Computed values

Si(100)-(2×1):H,NH2 (one of each per dimer, NH2 at the same end of every dimer in a row), band of the symmetric N-H stretch of NH2 bonded to Si (one mode per cell) at the reacting site after the step N-H* + SiMe3(NMe2) → N-SiMe3* + HNMe2, 1.2 nm² cell; rev-vdW-DF2 (remark: the product may have lower forms); harmonic wavenumber 3353 cm-1
α-cristobalite SiO2(101) surface with 4.9 single silanol groups per nm², band of the bend of CH bonded to two C and Ru (mixed with the C-C stretch of CH bonded to two C and Ru; the 4th highest in wavenumber of 5 such; 2 modes per cell) at the reacting site after the step O-H* + Ru(EtCp)(dmpd) → O-Ru(EtCp)* + Hdmpd (dmpd = 2,4-dimethylpentadienyl), 1.6 nm² cell; r²SCAN+rVV10 (remark: such values missed their lab check in r2SCAN+rVV10; the product may have lower forms); harmonic wavenumber (intensity-weighted mean) 1026 cm-1